Simulation summary

Q: What does r2SCAN meta-GGA give for Na3V5O14 (P31m)?
A: The largest local spin magnetic moment μ_spin is 0.000 μB.

Task: estimate the r2SCAN meta-GGA result for LiRhZn2 (Fm-3m).
Answer: E_f -0.4 eV/atom

Task: estimate the DFT-LDA result for Hg6S2SeTe3 (Cm).
Answer: average distance from the Hg site to its 4 nearest neighbors 2.684 Å

Q: What does rev-vdW-DF2 give for WAsBr (P-6m2) (at 4 GPa)?
A: The DOS within ~0.2 eV of EF is 0.731 states/eV per atom.